First-principles data

We ran r2SCAN on Tc6W42Si11 in Pm and found that its ΔE_f is -0.14 eV per atom. When Al14Ba12O33 in P1 is calculated with r2SCAN, the mean atomic volume is 17.4 A^3/atom. When ReCs3O5 in P3121 is calculated with HSE06, the ΔE_f is -1.77 eV per atom. When neutral V_W in WRaS4 in I41/acd is calculated with r2SCAN, the change in net magnetic moment per vacancy is 0.00 Bohr magnetons. When In3Ir2Y3 in P-62m is calculated with r2SCAN, the G-modulus is 38 GPa and the Young's modulus (Y) is 101 GPa. We ran HSE06 on SnCu2SeS2 in Cmc21 and found that its computed E_gap is 0.59 eV. When a (301) slab of AlAg8 in I4/mmm is calculated with r2SCAN, the r2SCAN E_ad(H2O) is -0.34 eV, the r2SCAN E_ad(NH3) is -0.65 eV and the r²SCAN relative adsorption energy ΔΔE_ads(H2O − NH3) is 0.31 eV. We ran r2SCANh on Ga32As8P23N in I-42m and found that its mean atomic volume is 20.4 A^3/atom. When Na3SbO4 in P2/c is calculated with PBEsol, the mass per unit volume is 4.30 g/cm3 and the signed distance to the hull of all other phases (positive above) is -87 meV atom⁻¹. We ran QSGW on Ba4MgTeO8 in Cmmm and found that its computed E_gap is 5.69 eV. We ran HSE06 on Zn8P2SeS3Br2 in P-4 and found that its mass per unit volume is 4.31 g/cm3. We ran r2SCAN on a (117) slab of Al19Ti3Zr2Sc4 in Pmmm and found that its specific surface energy is 1.49 J m⁻². We ran r2SCAN+rVV10 on Li2Ni4GeSi in Pmmn and found that its mass per unit volume is 6.84 g/cm3, its signed distance to the hull of all other phases (positive above) is 5 meV atom⁻¹, its cohesive energy (E_coh) is 4.37 eV per atom and its density of states at the Fermi level is 0.55 per eV per atom. When Mg3Se2S in P-3m1 is calculated with DD-r2SCANH with spin-orbit coupling, the computed E_gap is 3.44 eV. When copper niobate in Immm is calculated with r2SCAN+U, the magnetic moment is 0.00 μB/atom. We ran r2SCAN on UZr2C3 in C2/m and found that its mean atomic volume is 13.8 A^3/atom.